{"formula": "Heusler GdInPd₂", "case": "(110) face, t_film = 4.8 Å", "xc": "PBEsol", "net magnetic moment μ [μ_B/atom]": 1.76}
{"formula": "AuInLu", "sg": "P31m", "case": "gallium replacing gold (GaAu) (next to 3 In and 6 Lu), on 1 of 9 sublattice sites", "xc": "optPBE-vdW", "remark": "doubtful: it includes the strain energy of another functional's geometry", "energy of substitution [eV]": 1.02}
{"formula": "Rh₃TiZr₂", "sg": "Immm", "case": "neutral native zirconium interstitial (Zrᵢ), 36-atom supercell", "xc": "PBEsol", "mean density of states in a window of roughly ±0.4 eV centred on E_F [states/eV per atom]": 0.658}
{"formula": "Ag₄Sr", "sg": "I4/mmm", "case": "neutral silver vacancy (VAg) (5-fold site), Ag-rich case, periodic cell with 25 atoms", "xc": "r²SCAN+SOC", "formation energy [eV]": 0.56}
{"formula": "Z-phase CrNNb", "case": "(101) face, t_film = 5.5 Å", "xc": "PBEsol", "surface energy σ [J/m²]": 3.66}
{"formula": "lutetium(III) telluride", "sg": "Fddd", "case": "(100) face, t_film = 8.4 Å", "xc": "WC", "remark": "doubtful: it includes the strain energy of another functional's geometry", "surface energy σ [J/m²]": 0.77}
{"formula": "SeTeY₂", "sg": "P6₃/mmc", "case": "neutral native yttrium interstitial (Yᵢ), 32-atom supercell", "xc": "PBEsol", "mean density of states in a window of roughly ±0.4 eV centred on E_F [states/eV per atom]": 0.497}
{"formula": "Ag3ZnIn3", "sg": "P63/mmc", "xc": "PET-OMAD-S (machine-learned potential)", "volume [Å3/atom]": 19.7}
{"formula": "CuNi₂Sn₄", "sg": "R-3m", "case": "(0001) face, t_film = 8.6 Å", "xc": "PBEsol", "surface energy σ [J/m²]": 0.94}
{"formula": "Cd₂HgS₃", "sg": "Cmc2₁", "case": "(100) face, t_film = 12.4 Å", "xc": "HSE06", "surface energy σ [J/m²]": 0.35}
{"formula": "TiAuAl", "sg": "I4mm", "case": "In substituting for Al, 1 in 9", "xc": "AM05", "remark": "doubtful: it includes the strain energy of another functional's geometry", "energy of substitution [eV]": 0.78}
{"formula": "C₈La", "sg": "P6/mmm", "case": "(10-11) face, t_film = 9.5 Å", "xc": "HISS+SOC", "electron work function [eV]": 1.68}
{"formula": "Mo2SSe2Te", "case": "neutral Mo vacancy (next to 2 S, 2 Se and 2 Te) in a sheet, 36-atom cell", "xc": "mBEEF", "computed widest band gap in the vicinity of the Fermi level [eV]": 0.473, "computed occupied-unoccupied gap [eV]": 0.000}
{"formula": "AsLa₆P₂Se₃", "sg": "C2/m", "case": "neutral native arsenic interstitial (Asᵢ), 36-atom supercell", "xc": "LDA", "mean density of states in a window of roughly ±0.4 eV centred on E_F [states/eV per atom]": 0.342}
{"formula": "Pd₃Pt", "sg": "I4/mmm", "case": "(100) face, t_film = 5.8 Å", "xc": "mBEEF", "electron work function [eV]": 5.25}
{"formula": "Zn2CdTe3", "sg": "Cmc21", "case": "(100) surface, 6.6 Å film", "xc": "HISS", "computed band gap [eV]": 3.19}